Calculations on Pb_Bi in La₆Bi₂AsTe₃ (space group #2) (1 of 6 replaced) with HSE06 yield a substitution energy of 0.84 eV.